Simulation summary

GGA-PBEsol run on L21 NbRu₂Al, +1.5% biaxial strain in (001), no Poisson relaxation finished: electronic density of states near the Fermi level (within about 0.2 eV) = 0.076 states/eV per atom, ΔE vs. the undeformed cell = 11.38 meV per atom, mean biaxial stress (tension positive) = 8.200 GPa
AM05 run on TaNbPd3 (Cmcm) finished: electronic density of states near the Fermi level (within about 0.2 eV) = 0.688 states/eV per atom
revTPSS run on CaYSe₂ (P4/mmm) finished: electronic density of states near the Fermi level (within about 0.2 eV) = 0.309 states/eV per atom, ⟨v_F⟩ = 7.734 10⁵ m/s
r²SCAN run on TaCo₂Ni (P4/mmm) finished: electronic density of states near the Fermi level (within about 0.2 eV) = 0.287 states/eV per atom, ⟨v_F⟩ = 3.549 10⁵ m/s, spin polarization P close to the Fermi level = -84.77 %, maximum local spin moment = 0.619 μ_B
GGA-PBEsol run on fluorite-type LuH₂ (Fm3̄m), strained +3% in shear between [001] and [110] finished: electronic density of states near the Fermi level (within about 0.2 eV) = 0.192 states/eV per atom, ⟨v_F⟩ = 7.187 10⁵ m/s, directionally averaged bare plasma frequency = 5.127 eV, ρ_0λ averaged over transport directions = 13.75 10⁻¹⁶ Ω m², ΔE vs. the undeformed cell = 2.245 meV per atom, σ_shear = 2.375 GPa
r²SCAN run on ScCu₄Ga (Cmmm) finished: electronic density of states near the Fermi level (within about 0.2 eV) = 0.479 states/eV per atom, directionally averaged bare plasma frequency = 6.013 eV, ρ_0λ averaged over transport directions = 9.190 10⁻¹⁶ Ω m²
HSE03 run on Nb₆RhAu (Pm3̄) finished: electronic density of states near the Fermi level (within about 0.2 eV) = 0.849 states/eV per atom, G_VRH = 87.50 GPa, modulus of elasticity (Hill average) = 230.5 GPa, c11 = 387.0 GPa, c12 = 121.5 GPa, c44 = 65.79 GPa
r2SCAN+SOC run on Cu₆ZnGa (P6̄m2) finished: electronic density of states near the Fermi level (within about 0.2 eV) = 0.276 states/eV per atom